Computed values

crystal; system; theory; remark; result
gaseous BCl2(SMe)⁻; doublet, anion of: dichloro(methanethiolato)borane; ωB97X-D3(BJ); -; "zero-point energy 1.202 eV; lowest harmonic vibrational frequency 59 1/cm; highest harmonic frequency ω_max 3138 1/cm"
gaseous TaF5(PH3); name: pentafluoro(phosphine)tantalum; ωB97X-D3(BJ); -; zero-point energy 1.047 eV
gaseous ZnEt2(NHMe2); name: (dimethylamine)diethylzinc; ωB97X-D3(BJ); -; zero-point energy 6.109 eV
gaseous Ru(CO)4(NH3)⁻; doublet, in loosely held pieces, anion of: amminetetracarbonylruthenium; ωB97X-D3(BJ); -; zero-point energy 1.831 eV
gaseous YCl3(NCMe)⁺; doublet, cation of: (acetonitrile)trichloroyttrium; ωB97X-D3(BJ); -; zero-point energy 1.367 eV
gaseous InH(OtBu)⁺; singlet, cation of: (tert-butoxo)hydridoindium; ωB97X-D3(BJ); -; zero-point energy 3.602 eV
gaseous GaCl2(NH3)⁺; singlet, cation of: amminedichlorogallium; ωB97X-D3(BJ); -; "zero-point energy 1.149 eV; highest harmonic frequency ω_max 3539 1/cm"
gaseous MoCl3(OiPr)⁻; quartet, anion of: trichloro(isopropoxo)molybdenum; ωB97X-D3(BJ); -; zero-point energy 2.764 eV
gaseous SiI3; name: triiodosilyl radical; ωB97X-D3(BJ); -; zero-point energy 0.087 eV
gaseous AsCl2(OtBu)⁻; doublet, anion of: (tert-butoxy)dichloroarsine; ωB97X-D3(BJ); -; zero-point energy 3.484 eV
gaseous SiMeBr3⁻; doublet, anion of: tribromo(methyl)silane; ωB97X-D3(BJ); -; "zero-point energy 1.088 eV; lowest harmonic vibrational frequency 55 1/cm; highest harmonic frequency ω_max 3165 1/cm"
gaseous SbMe⁺; doublet, cation of: methylantimony; ωB97X-D3(BJ); -; "zero-point energy 0.929 eV; lowest harmonic vibrational frequency 545 1/cm; highest harmonic frequency ω_max 3150 1/cm"
gaseous AlEt2Cl; name: chlorodiethylaluminium; ωB97X-D3(BJ); -; zero-point energy 3.583 eV
gaseous SiMe(NCO); name: (isocyanato)(methyl)silicon; ωB97X-D3(BJ); -; "zero-point energy 1.352 eV; lowest harmonic vibrational frequency 82 1/cm; highest harmonic frequency ω_max 3149 1/cm"
gaseous Bi(NMe2)2⁺; singlet, cation of: bis(dimethylamido)bismuth; ωB97X-D3(BJ); -; zero-point energy 4.508 eV
gaseous [(TaCl5)2]⁺; doublet, cation of: tantalum pentachloride dimer; ωB97X-D3(BJ); -; zero-point energy 0.410 eV
gaseous SbH2(iPr)⁻; doublet, anion of: dihydrido(isopropyl)antimony; ωB97X-D3(BJ); the ion is at best metastable; zero-point energy 2.799 eV
gaseous AlCl(NEt2); name: chloro(diethylamido)aluminium; ωB97X-D3(BJ); -; zero-point energy 3.854 eV
gaseous SnCl2(PMe3); name: dichloro(trimethylphosphine)tin; ωB97X-D3(BJ); -; zero-point energy 3.200 eV
gaseous SbFBr2⁻; doublet, anion of: dibromofluoroantimony; ωB97X-D3(BJ); -; zero-point energy 0.074 eV
gaseous Si(OH)(OEt)⁺; doublet, cation of: ethoxo(hydroxo)silicon; ωB97X-D3(BJ); -; zero-point energy 2.324 eV
gaseous Mo(acac)2⁺; quartet, cation of: bis(acetylacetonato)molybdenum; ωB97X-D3(BJ); -; zero-point energy 6.185 eV
gaseous NiCl2(NCMe); name: (acetonitrile)dichloronickel; ωB97X-D3(BJ); -; zero-point energy 1.351 eV
gaseous NbOF; name: fluorooxoniobium; ωB97X-D3(BJ); -; zero-point energy 0.117 eV
gaseous RuO2F2⁻; doublet, anion of: difluorodioxoruthenium; ωB97X-D3(BJ); -; "zero-point energy 0.247 eV; lowest harmonic vibrational frequency 109 1/cm; highest harmonic frequency ω_max 993 1/cm"
gaseous CoF⁺; quartet, cation of: cobalt monofluoride; ωB97X-D3(BJ); -; "zero-point energy 0.048 eV; ω_harm 770 1/cm"
gaseous tfac⁻; singlet, anion of: the neutral radical of the trifluoroacetylacetonato ligand; ωB97X-D3(BJ); -; zero-point energy 2.381 eV
gaseous SiH(NiPr2)⁻; doublet, anion of: (diisopropylamido)hydridosilicon; ωB97X-D3(BJ); more diffuse functions might bind the anion more; zero-point energy 5.493 eV
gaseous COBr; name: bromooxocarbon; ωB97X-D3(BJ); -; zero-point energy 0.163 eV
gaseous MnBr; name: manganese monobromide; ωB97X-D3(BJ); -; "zero-point energy 0.018 eV; ω_harm 288 1/cm"
gaseous ZrH2Cl2; name: dichlorodihydridozirconium; ωB97X-D3(BJ); -; "zero-point energy 0.390 eV; lowest harmonic vibrational frequency 96 1/cm; highest harmonic frequency ω_max 1778 1/cm"
gaseous Cu(O2CH)2⁻; singlet, rearranged, anion of: bis(formato)copper; ωB97X-D3(BJ); -; zero-point energy 1.254 eV